Hf2GaP (P6_3/mmc, hexagonal) | HSE06 (remark: without LO-TO splitting) | ω_max(Γ) 403 1/cm
BiGaSe3 (R3m, rhombohedral) | PET-OMAD-S+D3(BJ) (machine-learned potential) (remark: without LO-TO splitting) | ω_max(Γ) 214 1/cm
Cs3KPt2H4 (P-4m2, tetragonal) | r2SCAN (remark: without LO-TO splitting) | ω_max(Γ) 2013 1/cm
Ni3Si (Pm-3m) | HSE03 (remark: without LO-TO splitting) | ω_max(Γ) 332 1/cm
MgY2ScAs (P4/mmm) | HISS (remark: without LO-TO splitting) | ω_max(Γ) 383 1/cm
SrFe2SiP (I4mm, tetragonal) | r2SCAN (remark: without LO-TO splitting) | ω_max(Γ) 430 1/cm
Cd3HgS2Te2 (P3m1, trigonal), ε = +2% along [0001], all other strain components zero | Stillinger-Weber (force field) (remark: without LO-TO splitting) | ω_max(Γ) 344 1/cm
ZnAl2GeN4 (I-42m) | vdW-DF2 (remark: without LO-TO splitting) | ω_max(Γ) 667 1/cm
Sb6S3Se2Te4 (Cm, monoclinic), at 3 GPa | PET-OMat-S+D3(BJ) (machine-learned potential) (remark: without LO-TO splitting) | ω_max(Γ) 254 1/cm
Rb2HfCl2I4 (C2/m, monoclinic) | r2SCAN (remark: without LO-TO splitting) | ω_max(Γ) 292 1/cm
In4BSb5 (Imm2, orthorhombic), +0.5% (001) biaxial strain | PET-OMAD-S (machine-learned potential) (remark: without LO-TO splitting) | ω_max(Γ) 517 1/cm
Sr2NbO4 (I4/mmm, tetragonal), [110] axis strained uniaxially by -1% | HSE06 (remark: without LO-TO splitting) | ω_max(Γ) 621 1/cm
Cd2Hg3STe4 (Cm, monoclinic), ε = -2.4% along [010], all other strain components zero | Stillinger-Weber (force field) (remark: without LO-TO splitting) | ω_max(Γ) 337 1/cm
Rb4TeSeS4 (Cm, monoclinic) | SevenNet-l3i5 (machine-learned potential) (remark: without LO-TO splitting) | ω_max(Γ) 333 1/cm
Ga2AlN2Sb (P3m1) | PBEsol (remark: without LO-TO splitting) | ω_max(Γ) 719 1/cm
Sc2RuIn (P4/mmm, tetragonal), at 3 GPa | PBEsol (remark: without LO-TO splitting) | ω_max(Γ) 305 1/cm
Ba5Nb4O15 (P-3m1, trigonal) | PBEsol (remark: without LO-TO splitting) | ω_max(Γ) 836 1/cm
MgAg2GeO4 (I-4, tetragonal) | PBEsol (remark: without LO-TO splitting) | ω_max(Γ) 737 1/cm
CsKBr2 (R-3m, rhombohedral), at 3 GPa | BLYP+D3 (remark: without LO-TO splitting) | ω_max(Γ) 143 1/cm
AgInSn2 (P4/mmm), +4.5% shear strain between [100] and [001] | HSE06 (remark: without LO-TO splitting) | ω_max(Γ) 106 1/cm
Zn2ZrTiO6 (R3, rhombohedral) | rigid-ion Morse (force field) (remark: without LO-TO splitting) | ω_max(Γ) 844 1/cm
Ba4N2ClI (R-3m, rhombohedral) | PBEsol (remark: without LO-TO splitting) | ω_max(Γ) 397 1/cm
hcp Hf (P6_3/mmc, hexagonal), -1% (10-10) biaxial strain | PET-MAD-S 1.6 (machine-learned potential) (remark: without LO-TO splitting) | ω_max(Γ) 120 1/cm
Ag2Ga2S3Te (C2) | r2SCAN (remark: without LO-TO splitting) | ω_max(Γ) 343 1/cm